Simulation summary

tetragonal Co₃NiSi₈ in I4/mmm, neutral silicon self-interstitial (Siᵢ), 24-atom cell, from the pure elements
functional: revPBE
remark: doubtful: it includes the strain energy of another functional's geometry
formation enthalpy: 3.62 eV

Zr2Si in I4/mcm, (100) surface, 6.6 Å film
functional: GGA-PBEsol
average DOS within approximately ±0.2 eV of the Fermi level: 0.876 states/eV per atom

monoclinic ordered Sn₀.₅Si₀.₁₂₅Ge₀.₃₇₅ in Pm, neutral tin vacancy (V_Sn) (site 1 of 4), 32-atom cell
functional: r2SCAN meta-GGA
average DOS within approximately ±0.4 eV of the Fermi level: 0.265 states/eV per atom

GaAl2InO6 in R3, neutral Ga-on-Al antisite (site 2 of 2), 40-atom cell
functional: r2SCAN meta-GGA
average outward breathing displacement of the defect's nearest neighbours: 0.054 Å
largest displacement of a host atom: 0.068 Å

orthorhombic CaIn₂ in Cmcm, under +1% of biaxial strain in the (10-10) plane
functional: GGA-PBEsol
lattice parameter a: 4.923 Å
b-axis length: 8.392 Å
lattice parameter c: 7.714 Å

monoclinic ordered Hf₀.₅Zr₀.₅Au₂ in C2/m, (100) surface, 4.4 Å film
functional: GGA-PBE
remark: doubtful: it includes the strain energy of another functional's geometry
surface energy per unit area: 1.48 J/m^2

orthorhombic Ni₃Fe in Pmmn, (100) surface, 4.1 Å film
functional: GGA-PBE
total magnetic moment per atom: 1.24 μ_B/atom

wurtzite SiC, neutral carbon vacancy (V_C), under +1.5% of biaxial strain in the (0001) plane, 36-atom cell, C-rich
functional: revPBE+D3
remark: doubtful: it includes the strain energy of another functional's geometry
formation enthalpy: 4.94 eV

orthorhombic YNbV₅Sn₆ in Cmm2
functional: GGA-PBEsol
remark: doubtful: it includes the strain energy of another functional's geometry
alloy formation enthalpy from the P6/mmm parent compounds YNb₆Sn₆ and YV₆Sn₆: 9.716 meV per atom

rhombohedral HgGeSb₂ in R3m, silicon-on-antimony substitution (Si_Sb) (next to 3 Ge and 1 Hg), 7.14% Si
functional: DFT-LDA
average DOS within approximately ±0.4 eV of the Fermi level: 0.325 states/eV per atom

alpha-Sn, (111) surface, 11.3 Å film, hydrogen-capped
functional: GGA-PBEsol
ionization energy: 4.55 eV

tetragonal B₂PN in P4̄m2
functional: HSE06 hybrid DFT
calculated width of the largest electronic gap close to E_F: 1.388 eV
calculated HOMO-LUMO gap: 1.388 eV

monoclinic Sn₂CdSeTe₂ in P2₁/m, (010) surface, 6.6 Å film
functional: DFT-LDA
electron affinity: 4.67 eV

rhombohedral In₃Ga₂P₂As₃ in R3m, (112̄0) surface, 8.2 Å film
functional: r2SCAN+D4
remark: doubtful: it includes the strain energy of another functional's geometry
surface energy per unit area: 0.70 J/m^2

hexagonal HfRe₂ in P6₃/mmc, (101̄0) surface, 4.5 Å film
functional: optB88-vdW
average DOS within approximately ±0.2 eV of the Fermi level: 1.496 states/eV per atom

fluorite-type CoSi₂, (111) surface, 6.1 Å film
functional: GGA-PBEsol
average DOS within approximately ±0.2 eV of the Fermi level: 0.567 states/eV per atom

hexagonal ZnTe in P6₃mc, neutral tellurium self-interstitial (Teᵢ), 36-atom cell, Te-rich
functional: GGA-PBEsol
formation enthalpy: 2.42 eV

wurtzite InSb, (112̄0) surface, 6.9 Å film
functional: HSE06 hybrid DFT
ionization energy: 5.29 eV
experimental value: InSb (F-43m): ionisation energy 4.9 eV

cubic Ru in Fm3̄m, (311) surface, 4.6 Å film
functional: GGA-PBE
E_vac − E_F: 4.66 eV
experimental value: Ru (hcp, P63/mmc): work function 4.71 eV (298 K)

HfSiGeN4 in Cm
functional: GGA-PBE
remark: doubtful: it includes the strain energy of another functional's geometry
alloy formation enthalpy from the R3m parent compounds HfGe₂N₄ and HfSi₂N₄: 25.86 meV per atom

ScN, (110) film, about 10 Å thick, with Ti for the outermost Sc
functional: GGA-PBEsol
total magnetic moment per atom: 0.09 μ_B/atom

hexagonal WAl₅ in P6₃22, neutral tungsten vacancy (V_W), 36-atom cell, Al-rich
functional: PET-OMAD-S (machine-learned potential)
formation enthalpy: 1.62 eV

orthorhombic ordered Ga₀.₆Al₀.₄As in Imm2, (100) surface, 4.1 Å film
functional: GGA-PBE
ionization energy: 5.40 eV

α-CsPbI₃
functional: HSEsol
calculated E_gap: 1.83 eV

L12 AgPt₃ in Pm3̄m, (111) surface, 4.5 Å film
functional: GGA-PBEsol
E_vac − E_F: 5.42 eV

rock-salt CsCl in Fm3̄m, (001) surface, 3.5 Å film
functional: GGA-PBE
ionization energy: 5.66 eV
experimental value: CsCl (Pm-3m): ionisation energy 7.71 eV (photoelectric threshold)

tetragonal Na₂Au in I4/mcm, (101) surface, 11.0 Å film
functional: PBE+D4
E_vac − E_F: 2.87 eV

CaF2-type NiSi₂, neutral silicon self-interstitial (Siᵢ), 24-atom cell
functional: GGA-PBEsol
average DOS within approximately ±0.4 eV of the Fermi level: 0.335 states/eV per atom

Si3C2Ge in I-4m2
functional: PET-MAD-S 1.6 (machine-learned potential)
bulk modulus: 163 GPa

half-Heusler ScAuSn in F4̄3m, cadmium-on-gold substitution (Cd_Au), 1 in 16
functional: r2SCAN meta-GGA
lattice parameter a: 6.476 Å
average distance from the dopant site to its 8 nearest neighbors: 2.865 Å
per-atom volume change ΔV/V_0: 0.553 %

SrCaTi2O6 in I-42m
functional: MACE-MPA-0+D3(BJ) (machine-learned potential)
average volume per atom: 11.6 A^3/atom

cubic Ti₃Sn in Pm3̄m, (111) surface, 4.8 Å film
functional: GGA-PBE
surface energy per unit area: 1.43 J/m^2